DFT results

| Compound | Space group | Case | experimental value | Method | Result |
|---|---|---|---|---|---|
| PtCu2O3 | Cccm, #66 | - | - | r2SCAN+U | heat of formation -0.77 eV per atom |
| Cu2BeGeS4 | I-42m | - | - | AMSET without the carriers' screening of phonons (r2SCAN's bands fitted to HSE06's, with spin-orbit coupling) | ratio of POP to total scattering rate for holes in the pristine crystal at T = 900 K 96 %; p-type power factor anisotropy at 900 K (AMSET, best-axis peak over worst-axis value at the same doping) 1.6; doping-optimised p-type AMSET power factor along the most favourable axis at 900 K 25.9 μW/(cm K²); AMSET-predicted p-type electrical conductivity at a carrier density of 10¹⁹ cm⁻³ and T = 900 K 20 S/cm; μh (p = 10¹⁹ cm⁻³, 900 K, AMSET) 13 cm²/(V s) |
| BeSiN2 | Pmc2_1, #26 | - | BeSiN2 (wurtzite, P63mc): density 3.12 g/cm³ (pycnometric) | r2SCAN meta-GGA | density ρ 3.26 g/cc; signed distance to the hull of all other phases (positive above) -139 meV atom⁻¹; cohesive energy (E_coh) 5.91 eV per atom |
| Ti4VC5 | I4/m | - | - | r2SCAN meta-GGA | total magnetic moment per atom 0.00 Bohr magnetons per atom |
| HgS | Pnma, #62 | temperature: 900, carriers: electrons, doping: 19 | - | AMSET, without screening, in r2SCAN with spin-orbit coupling | μn at 900 K from AMSET 9 cm²/(V s); AMSET-predicted Seebeck coefficient α at 900 K for 10¹⁹ cm⁻³ electron doping -458 uV/K; maximum n-type power factor at 900 K (AMSET) 13.5 μW/(cm K²) |
| SnTi2O5 | Cmcm, #63 | - | - | r2SCAN meta-GGA | mean atomic volume 12.0 Å3/atom |
| HgCd2ZnSe4 | Pmn21 | - | - | r2SCAN+rVV10 | total magnetic moment per atom 0.00 Bohr magnetons per atom |
| Ga2Y (10-12) | P6/mmm, #191 | - | - | r2SCAN meta-GGA | work function 3.54 eV |